SrZn2P2 (strontium zinc phosphide) (No. 139) by MACE-MPA-0 (machine-learned potential) => E_f -0.61 eV per atom
KF3 (potassium fluoride) (No. 166) by r2SCAN meta-GGA (remark: doubtful) => harmonic mean of the directional hole effective masses 5.530 m₀
Pt-Mn compound PtMn (No. 221), on the lattice of NiMn by r2SCAN-L => DOS near EF (about ±0.2 eV) 0.665 states/eV per atom, average band velocity magnitude at EF 5.039 10⁵ m/s, spin polarisation in the vicinity of the Fermi level -43.59 %, highest spin moment of any atom 3.750 μ_B [experimental value: unstrained PtMn (ordered): ordered moment = 4.3 μB (for Mn, neutron diffraction)]
RbSnInBr2Cl4 (C2) by HISS (remark: doubtful) => harmonic mean of the directional hole effective masses 3.469 m₀
Cd4SeTe3 (Pm), -1.5% biaxial strain in the (001) plane, other dimensions held by bond-order (force field) => minimum optical phonon frequency ω_min at the Γ point (imaginary modes negative) 42.45 cm⁻¹
La4N2S3 (No. 15) by r2SCAN meta-GGA => unit-cell edge length a 13.00 Å, b lattice parameter 10.13 Å, cell parameter along the c axis 6.499 Å, mass density 5.277 g/cm3, average distance from each atom to its closest neighbor 2.559 Å, interaxial angle β in the conventional cell 90.67 deg
PbGe4Si (No. 156) by DFT (PBEsol) => E_f 0.17 eV per atom
La-Ir-Pt compound LaIr3Pt2 (No. 191) by HSE06 hybrid DFT (remark: without LO-TO splitting) => ω_max(Γ) 206 cm⁻¹